Task: estimate the r2SCAN + Boltzmann transport with electron-phonon scattering result for Sc$_{2}$BC$_{2}$ [#139] (remark: this method missed its lab check on Hall coefficients for a constant mean free path).
Answer: ordinary weak-field Hall coefficient at 295 K (negative if electron-like) (field along a) -0.220 ×10⁻¹⁰ m³/C, ordinary weak-field Hall coefficient at 295 K (negative if electron-like) (field along c) -0.622 ×10⁻¹⁰ m³/C, ordinary weak-field Hall coefficient at 295 K (negative if electron-like) (averaged over directions) -0.354 ×10⁻¹⁰ m³/C and phonon-limited Hall mobility at 295 K (from the means over directions) 1.8 cm²/(V s)

Q: What does transition-state theory on rev-vdW-DF2//r2SCAN+rVV10 give for the reaction H(g) + Cl* → HCl(g) (abstraction by a radical) at a surface Si atom on Si(001)-(2×1):Cl at an in-plane strain of −1.5% (2.29 nm² surface cell) (remark: r2SCAN+rVV10 missed its lab check on barriers)?
A: The log10 of the rate of crossing the barrier in s⁻¹ (from the gas at 1 Torr, per free site, 400 °C) is 5.3 and the log10 of the rate of crossing the barrier in s⁻¹ (from the gas at 1 Torr, per free site, 600 °C) is 5.4.

Q: What does r2SCAN with HSE06 band edges give for Zr substituting for Al in CuAu-I Ga$_{0.5}$Al$_{0.5}$As (chemically ordered alloy) (remark: this method missed its lab check on levels)?
A: The zero phonon line (hole capture at charge 0) is 1.24 eV, the relaxation energy (hole capture at charge 0) is 0.10 eV and the emission width at 300 K (hole capture at charge 0) is 0.17 eV.

Task: estimate the r2SCAN result for Ti-doped β-Ga$_{2}$O$_{3}$ (C2/m, 4.17% of Ga sites substituted, 1.6×10²¹ cm⁻³) (periodic array of neutral dopants, site beside 6 O, at the undoped r2SCAN lattice, site symmetry m) (remark: the same calculation in HSE06 missed its lab check; dopant states pin the Fermi level, so the carrier count is an estimate).
Answer: change from spin-orbit coupling in the optical effective mass (undoped host with as many electrons in rigid bands) 0.0 %